First-principles data

Mo2N in P6_3/mmc by r2SCAN meta-GGA => formation energy from the elements -0.34 eV per atom [measured: Mo2N (phase not stated): formation enthalpy = -19.5 kcal/mol, or -0.282 eV/atom (298.15 K, combustion calorimetry)]
LaIrGe2 in Cmcm by r2SCAN meta-GGA => formation energy from the elements -0.90 eV per atom
tetragonal Na3SbS4 by r²SCAN+rVV10 => formation energy from the elements -0.94 eV per atom
ordered LiMg0.5Zn0.5 in Fm-3m by r2SCAN meta-GGA => formation energy from the elements -0.08 eV per atom